{"formula": "ordered ZnS0.625Se0.25Te0.125", "sg": "P3m1, #156", "case": "biaxial ε_∥ = +0.75%, (0001) plane", "xc": "PBEsol", "strong-absorption onset (α = 10 μm⁻¹) [eV]": 2.969, "reflectance (589 nm) [%]": 24.37, "real part of the complex refractive index at 589 nm": 2.941, "absorption index k at 589 nm": 0.147, "real part of the complex refractive index at 193 nm": 1.985, "absorption index k at 193 nm": 2.203}
{"formula": "GaBr2", "sg": "C2/m, #12", "case": "P = 1.5 GPa", "xc": "r2SCAN+rVV10", "strong-absorption onset (α = 10 μm⁻¹) [eV]": 3.306, "reflectance (589 nm) [%]": 15.04, "real part of the complex refractive index at 589 nm": 2.267, "absorption index k at 589 nm": 0.000, "real part of the complex refractive index at 193 nm": 2.158, "absorption index k at 193 nm": 1.014}